Simulation summary

Calculations on an O atom (bonded to 2 In, 1 Ga and 1 Zn at 2.03 to 2.24 Å) in amorphous InGaZnO4 (defect-free, quenched sample 6) with LAK on r²SCAN geometries (remark: such values missed their lab check; a learned potential made the glass) yield an oxygen-17 quadrupolar coupling C_Q of 4.08 MHz.